Simulation summary

GGA-PBEsol gives Ni6Cu5Al (Immm) (uniaxial strain ∥ [010]: -1%) an electronic density of states near the Fermi level (within about 0.4 eV) of 1.097 states/eV per atom, an energy relative to the unstrained structure of 0.258 meV/atom and a uniaxial stress (+ tensile, − compressive) of -0.691 GPa.
BLYP gives MnAuLi (I4mm) (ferromagnetic alignment) an electronic density of states near the Fermi level (within about 0.4 eV) of 0.414 states/eV per atom, a spin polarization near EF of -35.10 % and a maximum spin magnetic moment on a single atom of 3.817 μ_B.